DFT results

crystal	symmetry	case	theory	remark	substitutional energy [eV]
Mo1 V6 W5	C2/m	tungsten-site niobium (site 2 of 3), site fraction 1/10	MACE-MPA-0 (machine-learned potential)	-	0.32
P1 W3	C2	phosphorus-site arsenic, site fraction 1/8	HSE	-	1.60
Ni1 Ru1 Sc2	Fm-3m	scandium-site lutetium, site fraction 1/16	r²SCAN	-	0.30
C3 Hf5 N4 Zr2	Cm	zirconium-site tin (next to 3 C and 3 N), site fraction 1/6	GGA-PBEsol	-	5.84
Ba1 Cu3 Pd2	P6/mmm	palladium-site gold, site fraction 1/12	MACE-MPA-0 (machine-learned potential)	-	0.05
enargite-type Cu3PSe4	-	phosphorus-site carbon, site fraction 1/4	r2SCAN+SOC	doubtful: it includes the strain energy of another functional's geometry	2.57
orthorhombic SrCuO2	-	oxygen-site sulfur (3-fold site), site fraction 1/16	r²SCAN	-	2.40
Co1 Cr1 Mg1 S4	Imma	sulfur-site bismuth (next to 2 Co, 1 Cr and 1 Mg), site fraction 1/16	GGA-PBEsol	doubtful: this method may have relaxed the cell to another structure than the given one	2.35
B2 Ru1	Pmmn	ruthenium-site antimony, site fraction 1/8	MS2	doubtful: it includes the strain energy of another functional's geometry	6.01
Co1 Fe1 Ga1 Hf1	F-43m	gallium-site zinc, site fraction 1/8	PET-MAD-S 1.6 (machine-learned potential)	-	0.91
alpha-V2O5	-	oxygen-site phosphorus (1-fold site), site fraction 1/20	GGA-PBEsol	-	2.44
O8 P2 W1	C2/m	phosphorus-site silicon (site 2 of 2), site fraction 1/8	rVV10	doubtful: the cell isn't fully relaxed	-0.05
Al1 La1	Cmcm	aluminum-site cadmium (10-fold site), site fraction 1/16	vdW-DF3-opt1	doubtful: it includes the strain energy of another functional's geometry	0.35
Hf3 N5 Ti2	I4/mmm	hafnium-site tantalum (site 2 of 2), site fraction 1/15	GGA-PBEsol	-	1.38
Fe1 Mg2 Rh4 Zr1	P4/mmm	magnesium-site calcium (site 2 of 2), site fraction 1/8	GGA-PBEsol	-	1.34
Bi1 O4 Pd2	P-1	bismuth-site indium, site fraction 1/4	SevenNet-l3i5 (machine-learned potential)	-	-0.04
monoclinic Ba2BiTaO6	-	barium-site strontium, site fraction 1/8	GGA-PBEsol	-	0.12
perovskite LaLuO3	-	lutetium-site yttrium, site fraction 1/8	GGA-PBEsol	-	0.05
chalcopyrite AgGaSe2	I-42d	Mo substituting for Ga, 1 in 10	HSE	doubtful: it includes the strain energy of another functional's geometry	2.38
In4AlAs3Sb2	P1	Hf substituting for In (site 2 of 4), 1 in 12	LDA	doubtful: it includes the strain energy of another functional's geometry	1.17
chalcopyrite CuGaS2	I-42d	gallium-site lithium, site fraction 1/8	r2SCAN+rVV10	-	0.28
Ba2 In2 O5	Ima2	indium-site germanium (6-fold site), site fraction 1/8	r²SCAN	-	1.05
Al1 As4 In5 Sb2	P3m1	indium-site tin (site 2 of 5), site fraction 1/15	GAM	doubtful	0.44
F5 O1 Sn2	C2/m	oxygen-site selenium, site fraction 1/4	LDA	doubtful: it includes the strain energy of another functional's geometry	3.77
As1 B2 In1 P2	P3m1	arsenic-site germanium, site fraction 1/4	r2SCAN+SOC	-	0.15
Cl1 O1 Tl1	-	chlorine-site iodine in a sheet, site fraction 1/8	r²SCAN	-	0.48
Al1 As6 Ga2 In3	P1	arsenic-site sulfur (site 1 of 3), site fraction 1/18	r²SCAN	doubtful	0.21
Al1 Co1 Ir1 Ti1	F-43m	iridium-site iron, site fraction 1/8	r2SCAN+rVV10	doubtful: it includes the strain energy of another functional's geometry	1.79
Ir1 Sn1	P-3m1	iridium-site germanium, site fraction 1/18	r²SCAN	doubtful	0.80
Cu1 Ir2 Zn5	I4/mmm	iridium-site rhodium, site fraction 1/8	HSE	-	-0.76
Bi4 Ge1 Sn1 Te8	-	bismuth-site lead (site 2 of 2) in a sheet, site fraction 1/8	optB88-vdW	doubtful: it includes the strain energy of another functional's geometry	0.17
Al1 Mo1 N2 Ta2	P21/m	tantalum-site tungsten (site 1 of 2), site fraction 1/8	r2SCAN+SOC	doubtful: it includes the strain energy of another functional's geometry	2.13